First-principles data

Compound & Space group & Theory & Remark & Mixing energy relative to SrAgZn and SrCuZn in the P-62m structure [meV/atom] \\
\hline
Zn$_{3}$AgCu$_{2}$Sr$_{3}$ & P-62c & PET-OMat-S (machine-learned potential) & doubtful: the cell and its end members may not have kept one structure & 0.146 \\